At the SevenNet-l3i5 (machine-learned potential) level, GeSiO4 in P1 (P1 order with 50% unlike pairs) (remark: doubtful: the cells may differ in a second way, such as a distortion that only some of them made, so their differences needn't come from the stated change) shows an energy relative to the C2 ordering with 75% unlike pairs of -13.54 meV atom⁻¹.